| Crystal | Symmetry | Case | Method | Remark | Result | observed |
|---|---|---|---|---|---|---|
| AuSbSe | C2/m | on the lattice of AuSbTe | HSE06 | - | density of states within about 0.2 eV of the Fermi level 0.118 states/eV per atom | - |
| ZnSe (zinc selenide) | P42/mnm | -1.5% biaxial strain in the (100) plane | HSE06 | - | calculated smallest direct gap 2.541 eV; hole mass (harmonic mean over directions) 0.379 m_e; energy relative to the unstrained cell 2.591 meV/atom; mean in-plane stress, positive in tension -1.079 GPa | unstrained ZnSe (zincblende, F-43m): band gap 2.7 eV (298 K), hole mass 0.6 m_e |
| KIrF6 (potassium hexafluoroiridate(V)) | R-3m | - | LMBJ | - | largest spin moment on one atom 1.606 μB | - |
| Sb2AsS2 | C2/m | - | LDA | doubtful: the gap is so narrow that the bands may be crossed or inverted | calculated smallest direct gap 0.286 eV | - |